Within r2SCAN+U+rVV10, rhombohedral NiMgO3 in R-3, no. 148 is found to have a minimum eigenvalue of the hole effective-mass tensor of 4.52 m0, a maximum eigenvalue of the hole effective-mass tensor of 5.56 m0, an energy separation between the VBM and the opposite-spin valence band edge of 0.00 eV and a vertical energy spacing from the valence band edge to the next band below of 0.22 eV.